First-principles data

Task: estimate the PBEsol on r2SCAN geometries result for an extra Ir atom in amorphous hydrogenated SiC (SiC:H) containing 42% H (Fermi level at mid-gap) (remark: not checked against measurements; the glass is a bond-switching model; no lower charge was tried).
Answer: q of the most stable charge state -1 e

Task: estimate the RPBE//rev-vdW-DF2 result for atomic oxygen adsorbed as a layer on Al/Ru-terminated RuAl(110) (1.01 nm² cell) (remark: not checked against measurements; the surface itself rearranges).
Answer: adlayer formation energy per adsorbate at 9.9/nm², with gas-phase O2 as the reference state -2.62 eV and adlayer formation energy per adsorbate at 11.8/nm², with gas-phase O2 as the reference state -2.59 eV

Task: estimate the rev-vdW-DF2//r2SCAN+rVV10 result for the reaction Mg* + 2 CH3SH(g) → Mg vacancy holding 2 H + Mg(SCH3)2(g) at a top Mg atom (originally bonded to 5 O) on bare MgO(100) (1.41 nm² cell) (remark: r2SCAN+rVV10 missed its lab check on which materials etch).
Answer: overall ΔE per removed atom 2.74 eV

Q: What does rev-vdW-DF2 give for Si* adlayer on Al/Cu-terminated θ-CuAl2(101) (1.41 nm² cell) (remark: not checked against measurements)?
A: The mean reaction energy per adsorbate for forming the adlayer from SiH4(g) and H2(g), at 0.7 nm⁻² is -0.05 eV and the mean reaction energy per adsorbate for forming the adlayer from SiH4(g) and H2(g), at 4.3 nm⁻² is -0.35 eV.

Task: estimate the r²SCAN result for 3.12 cat.% Sr-doped tetragonal Hf0.5Zr0.5O2 (P42/nmc) with 1.56% compensating plus 1.56% uncompensated vacancies on the O sites (stress-free, one quasi-random Zr16Hf15SrO62 cell) (remark: the same calculation in r2SCAN+rVV10 missed its lab check; the tetragonal cell is distorted, and is tetragonal only on average).
Answer: energy relative to the polar o-phase (Pca2_1) 24.2 meV per formula unit

Q: What does r2SCAN+rVV10 give for AlN:O in the held-flat layered hexagonal structure, O on 6.25% of anion sites, compensating cation vacancies on 2.08% of cation sites (clamped to the wurtzite phase's (0001) plane at -1% biaxial strain, Al47N45O3 cell)?
A: The effective coordination number of aluminum is 3.4, the mean bond distance of Al to its bonded neighbours is 1.796 angstrom, the effective coordination number of nitrogen is 3.4, the mean bond distance of N to its bonded neighbours is 1.799 angstrom, the effective coordination number of oxygen is 2.1 and the mean bond distance of O to its bonded neighbours is 1.746 angstrom.

Task: estimate the r2SCAN on HSE06 geometries result for a substitutional B impurity at the Al site complexed with a substitutional Y impurity at the Al site in AlN (charge -1, spin 1/2, about Cs symmetry, nucleus: Al with 4 N at 1.88 to 1.92 Å and 1 B at 2.39 Å, 2.39 Å from the atom with the most spin, mean of 2 alike).
Answer: spin-up minus spin-down electron count in the atom's Voronoi cell 0.073 electrons

Q: What does binary-encounter-Bethe (BEB) theory on G0W0 levels//ωB97X-D3(BJ) give for gaseous Te(NMe2)(OH) (name: (dimethylamido)(hydroxo)tellurium) (remark: not checked against measurements)?
A: The rate coefficient for ionization by electron impact (Maxwell–Boltzmann distribution, k_BT_e = 2 eV) is 8.6e-16 m³/s, the rate coefficient for ionization by electron impact (Maxwell–Boltzmann distribution, k_BT_e = 3 eV) is 5.2e-15 m³/s, the rate coefficient for ionization by electron impact (Maxwell–Boltzmann distribution, k_BT_e = 5 eV) is 2.7e-14 m³/s and the rate coefficient for ionization by electron impact (Maxwell–Boltzmann distribution, k_BT_e = 10 eV) is 1.2e-13 m³/s.